Calculated properties

4H-silicon carbide (No. 186), Cl_C-Al_Si associate, 4H polytype, charge +1, spin 1/2, on the hexagonal site of C and the hexagonal site of Si, about Cs symmetry, nucleus: Si with 4 C at 1.89 to 1.91 Å and 1 Si at 2.64 Å, 2.64 Å from the atom with the most spin | DD-PBE0 on HSE06 geometries | net spin within the atom's Voronoi cell: 0.051 electrons